PW91 gives Mg8SnGe3 in Pm-3m (remark: doubtful: it includes the strain energy of another functional's geometry) a mixing energy relative to Mg$_{2}$Ge and Mg$_{2}$Sn in the Fm$\bar{3}$m structure of 12.00 meV per atom.